Formula & Case & Theory & Minimum interatomic distance between H of the adsorbed molecule and Zr of the substrate surface [angstrom] & q_Bader of the adsorbed molecule [e] \\
\hline
hydroxylated m-ZrO₂(1̄11) surface (4.5 bridging OH/nm²) & (1,3-cyclohexadiene)(p-cymene)ruthenium adsorbed, 1.33 nm² cell & r2SCAN+rVV10 & 2.67 & 0.02 \\